Computed values

crystal & system & functional & remark & number of cleaved back bonds in the supercell \\
\hline
F-covered Ru(10-10) at a coverage of 4.4 F atoms/nm², starting from the clean surface & periodic surface cell, 0.92 nm² in area & r²SCAN+rVV10 & its electronic state is in doubt; r2SCAN+rVV10's magnetism here may be an artefact & 0 \\
initially bare Ir(111), after adsorbing 3.9 O per nm² & 0.76 nm² cell & r²SCAN+rVV10 & - & 0 \\
O-covered Nb(110) at a coverage of 26.1 O atoms/nm², starting from the clean surface & periodic surface cell, 0.92 nm² in area & r²SCAN+rVV10 & a rebuilt layer, which a real surface needn't reach & 12 \\
surface formed by adsorbing HBr on bare GaAs(110) at an areal density of 6.7 nm⁻² & periodic surface cell, 1.35 nm² in area & r²SCAN+rVV10 & a rebuilt layer, which a real surface needn't reach & 6 \\